With r2SCAN+rVV10, we obtain for Ga2Sn2Bi (space group P4/mbm) a states at the Fermi level per eV per atom of its element (Ga 4s) of 0.11, a states at the Fermi level per eV per atom of its element (Ga 4p) of 0.26, a states at the Fermi level per eV per atom of its element (Sn 5s) of 0.085, a states at the Fermi level per eV per atom of its element (Sn 5p) of 0.34, a states at the Fermi level per eV per atom of its element (Bi 6s) of 0.039 and a states at the Fermi level per eV per atom of its element (Bi 6p) of 0.49.
Calculations on ScRuSi (space group P$\bar{6}$2m) with r2SCAN yield a field gradient Vzz (Sc) of -1.15 ×10²¹ V/m², a field gradient's asymmetry (Sc) of 0.82, a quadrupole coupling size (Sc) of 6.11 MHz, a highest NQR line (Sc) of 1.21 MHz, a field gradient Vzz (Ru) of 8.22 ×10²¹ V/m² and a field gradient's asymmetry (Ru) of 0.36.
With r2SCAN, we obtain for CaYPd$_{2}$Si$_{4}$ (space group Amm2) an interband ε2 (3 eV) of 12 and an interband ε2 (5 eV) of 7.6.
With r2SCAN, we obtain for Ti$_{7}$Mn$_{2}$ (space group C2/m) a bulk modulus of 137 GPa.